First-principles data

ordered Ba0.5Sr0.5FBr in R-3m by DFT (PBEsol) -> formation energy from the elements -2.88 eV atom⁻¹
Ba4Ni6SO16 in Fmm2 by PBE+U -> formation energy from the elements -1.78 eV atom⁻¹
layered perovskite Na2La2Ti3O10 by DFT (PBEsol) -> formation energy from the elements -3.09 eV atom⁻¹
HfSn2PtSe8 in C2/m by WC (remark: doubtful: it includes the strain energy of another functional's geometry) -> formation energy from the elements -0.55 eV atom⁻¹
Ni3CoN in R3m by PET-OMat-S (machine-learned potential) -> formation energy from the elements 0.22 eV atom⁻¹
ordered In0.75Ga0.25As0.5Sb0.5 in R3m by DFT (PBEsol) (remark: doubtful: it includes the strain energy of another functional's geometry) -> formation energy from the elements -0.12 eV atom⁻¹
MgHgZnS3 in P3m1 by DFT (PBE) (remark: doubtful: it includes the strain energy of another functional's geometry) -> formation energy from the elements -0.60 eV atom⁻¹
TaNbN2 in P-6 by PET-MAD-S 1.6 (machine-learned potential) -> formation energy from the elements -1.29 eV atom⁻¹
BaGdAgTe3 in Cmcm by PBE+U -> formation energy from the elements -1.48 eV atom⁻¹
Na2Si2O5 in I41/a by MACE-MPA-0 (machine-learned potential) -> formation energy from the elements -2.61 eV atom⁻¹ [expt.: Na2Si2O5 (phase not stated): formation enthalpy = -2398 kJ/mol, or -2.762 eV/atom (298 K)]
InB2Sb3 in Imm2 by PET-MAD-S 1.6 (machine-learned potential) -> formation energy from the elements 0.28 eV atom⁻¹
cubic PbHfO3 by r2SCAN meta-GGA (remark: doubtful) -> formation energy from the elements -2.83 eV atom⁻¹
Ba2FeTaO6 in P4/mmm by DFT (PBE) -> formation energy from the elements -2.59 eV atom⁻¹
Rb2S in Pnma by RPBE -> formation energy from the elements -0.93 eV atom⁻¹ [expt.: Rb2S (Fm-3m): formation enthalpy = -83.2 kcal/mol (298 K)]
RhCu5Al2 in R-3m by rev-vdW-DF2 -> formation energy from the elements -0.21 eV atom⁻¹
ordered Hf0.5Ti0.5C in R-3m by SCAN -> formation energy from the elements -1.03 eV atom⁻¹
ZnHfO3 in R3c by SevenNet-l3i5 (machine-learned potential) -> formation energy from the elements -2.64 eV atom⁻¹
CaIrO3 in Cmcm by r2SCAN meta-GGA (remark: doubtful: it includes the strain energy of another functional's geometry) -> formation energy from the elements -1.90 eV atom⁻¹
ordered Si0.5Sn0.5 in P3m1 by RPBE (remark: doubtful: it includes the strain energy of another functional's geometry) -> formation energy from the elements 0.22 eV atom⁻¹
GeBiSbSe4 in R3m by PET-MAD-S 1.6 (machine-learned potential) (remark: doubtful: it includes the strain energy of another functional's geometry) -> formation energy from the elements -0.29 eV atom⁻¹
SrPbSn2O6 in Pmm2 by WC (remark: doubtful: it includes the strain energy of another functional's geometry) -> formation energy from the elements -1.85 eV atom⁻¹
ScSb3SeTe5 in Pm by vdW-DF-C09 -> formation energy from the elements -0.46 eV atom⁻¹
LaAs in P63/mmc, starting from the NiAs-type structure by SevenNet-0 (machine-learned potential) -> formation energy from the elements -1.45 eV atom⁻¹ [expt.: LaAs (NaCl structure, Fm-3m): formation enthalpy = -73 kcal/mol]
Ni2AgGe in Fm-3m by MACE-MPA-0 (machine-learned potential) -> formation energy from the elements 0.00 eV atom⁻¹